Calculations on Nd2Ta2O7Cl2 in C2/m with r²SCAN (remark: without LO-TO splitting) yield a maximum zone-center phonon frequency (no LO-TO splitting) of 856 cm-1.
Calculations on sodalite-type Mg4P6N12S with r²SCAN (remark: without LO-TO splitting) yield a maximum zone-center phonon frequency (no LO-TO splitting) of 1166 cm-1.
Calculations on iron antimonate in No. 65 with r2SCAN+U (remark: without LO-TO splitting) yield a maximum zone-center phonon frequency (no LO-TO splitting) of 759 cm-1.
With r2SCAN+rVV10, we obtain for AgAu2F12 in P-1 (remark: without LO-TO splitting) a maximum zone-center phonon frequency (no LO-TO splitting) of 663 cm-1.